Simulation summary

According to GGA-PBE, the neutral Va_{Ge} defect (site 1 of 4) in SiGe [#160] (32-atom supercell, Ge-rich conditions) (remark: doubtful) has an E_form of 3.03 eV.

According to GGA-PBEsol, the neutral Va_{H} defect in HCdOCl [#186] (relative to the pure elements, supercell of 32 atoms) has an E_form of 3.23 eV.

According to GGA-PBEsol, the neutral In_{Cu} defect in Ga2CuInO4 [#187] (relative to the pure elements, supercell of 32 atoms) has an E_form of 0.77 eV.

At the MACE-MPA-0 (machine-learned potential) level, a neutral Cr vacancy in LiCrS2 [C2/m] (32-atom cell, from the pure elements) shows an E_form of 3.64 eV.

At the MACE-MPA-0 (machine-learned potential) level, the neutral Va_{Au} defect (2-fold site) in AuCsBr3 perovskite [#139] (relative to the pure elements, supercell of 30 atoms) shows an E_form of 0.94 eV.

According to PET-OMat-S (machine-learned potential), the neutral Va_{In} defect in indium gallium zinc oxide [#160] (relative to the pure elements, supercell of 28 atoms) has an E_form of 8.14 eV.

At the MACE-MPA-0 (machine-learned potential) level, a neutral Na vacancy (site 2 of 2) in beta-NaS [P63/mmc] (under +1% of biaxial strain in the (0001) plane, 32-atom cell, Na-rich) shows an E_form of 1.84 eV.

According to GGA-PBEsol, the neutral Si_{i} defect in GeSiCSn [#156] (relative to the pure elements, supercell of 32 atoms) (remark: doubtful) has an E_form of 3.23 eV.

According to PET-OMat-S (machine-learned potential), the neutral Va_{Sc} defect in B1 scandium(III) nitride (32-atom supercell, N-rich conditions) has an E_form of 4.99 eV.

According to revPBE+D3(BJ), the neutral Ge_{Si} defect (site 2 of 2) in GeSi3O8 [#71] (relative to the pure elements, supercell of 36 atoms) (remark: doubtful: it includes the strain energy of another functional's geometry) has an E_form of 3.50 eV.

According to LDA, the neutral Ga_{Y} defect in YGa3N4 [#215] (relative to the pure elements, supercell of 32 atoms) (remark: doubtful: it includes the strain energy of another functional's geometry) has an E_form of 1.29 eV.

According to PET-OMat-S (machine-learned potential), the neutral Va_{Hf} defect in TiZrHfSe6 [#156] (relative to the pure elements, supercell of 36 atoms) (remark: doubtful: it includes the strain energy of another functional's geometry) has an E_form of 6.44 eV.

According to r²SCAN, the neutral Va_{Ge} defect (next to 1 Ge and 3 Si) in Ge2Si [#156] (24-atom supercell, Ge-rich conditions) (remark: doubtful: it includes the strain energy of another functional's geometry) has an E_form of 2.93 eV.

According to SevenNet-0 (machine-learned potential), the neutral Va_{O} defect (next to 1 Si) in ZrHfSiGeO8 [#119] (relative to the pure elements, supercell of 36 atoms) has an E_form of 5.69 eV.

At the revPBE level, the neutral Li_{i} defect in dilithium peroxide [#189] (36-atom supercell, Li-rich conditions) shows an E_form of 0.27 eV.

At the LDA level, the neutral Va_{Sn} defect in stannous telluride [#166] (32-atom supercell at +0.75% equibiaxial strain parallel to (0001), Te-rich growth conditions) shows an E_form of 0.56 eV.

According to GGA-PBEsol, the neutral Kr_{i} defect in NbTaP2 [#8] (relative to the pure elements, supercell of 36 atoms) has an E_form of 11.63 eV.

According to SevenNet-l3i5 (machine-learned potential), the neutral Ga_{i} defect in GaLuO3 [#12] (relative to the pure elements, supercell of 30 atoms) has an E_form of 2.85 eV.

According to GGA-PBEsol, the neutral Zn_{Mg} defect in ZnMg2O3 [#12] (-1% biaxial strain in the (11-20) plane (cubic {110}), 24-atom supercell, referenced to the pure elements) has an E_form of 2.88 eV.

According to PBEsol+D3(BJ), the neutral Cd_{Te} defect (next to 1 Cd and 3 Zn) in Zn2CdTe3 [#156] (relative to the pure elements, supercell of 24 atoms) (remark: doubtful: it includes the strain energy of another functional's geometry) has an E_form of 3.42 eV.

According to MACE-MPA-0 (machine-learned potential), the neutral Va_{Ba} defect in barium metatitanate [#6] (relative to the pure elements, supercell of 30 atoms) has an E_form of 8.23 eV.

At the PET-OMat-S (machine-learned potential) level, the neutral Va_{N} defect (next to 3 Si) in Ge3Si3N8 [#174] (relative to the pure elements, supercell of 28 atoms) shows an E_form of 4.51 eV.

According to SevenNet-l3i5 (machine-learned potential), a neutral Cd-on-Zn antisite (site 1 of 2) in Mg3CdZn2O6 [P3m1] (36-atom cell, from the pure elements) has an E_form of 1.00 eV.

According to LDA, a neutral Ti vacancy in Ti2CN [R-3m] (28-atom cell, from the pure elements) (remark: doubtful: it includes the strain energy of another functional's geometry) has an E_form of 6.60 eV.

According to r²SCAN+rVV10, the neutral Va_{O} defect (site 2 of 3) in Ti3NbO8 [#65] (relative to the pure elements, supercell of 24 atoms) (remark: doubtful: it includes the strain energy of another functional's geometry) has an E_form of 6.33 eV.

According to GGA-PBE, the neutral Hf_{Ti} defect (site 1 of 2) in Ti3HfO8 [#115] (relative to the pure elements, supercell of 48 atoms) (remark: doubtful) has an E_form of -1.37 eV.

According to GGA-PBEsol, a neutral Ge vacancy (next to 3 Ge and 1 Si) in Ge3Si [P-1] (32-atom cell, Si-rich) has an E_form of 2.73 eV.

According to GGA-PBEsol, the neutral As_{Sb} defect in Al3Ga3As5Sb [#156] (relative to the pure elements, supercell of 48 atoms) has an E_form of -0.58 eV.

At the LDA level, the neutral Va_{In} defect in AlInCu2Se4 [#82] (relative to the pure elements, supercell of 32 atoms) (remark: doubtful: it includes the strain energy of another functional's geometry) shows an E_form of 3.02 eV.

According to SevenNet-0 (machine-learned potential), the neutral Si_{i} defect in SnSi3 [#115] (32-atom supercell, Sn-rich conditions) has an E_form of 1.84 eV.

According to PET-MAD-S 1.6 (machine-learned potential), the neutral Ti_{Hf} defect in HfW2TiSi4 [#25] (relative to the pure elements, supercell of 32 atoms) (remark: doubtful: it relaxed to a cell whose proportions differ from the given one's by over 8%) has an E_form of -0.03 eV.

At the r²SCAN level, the neutral O_{i} defect in rutile tin(IV) oxide [#136] (24-atom supercell at +3% equibiaxial strain parallel to (001), O-rich growth conditions) (remark: doubtful: it includes the strain energy of another functional's geometry) shows an E_form of 2.08 eV.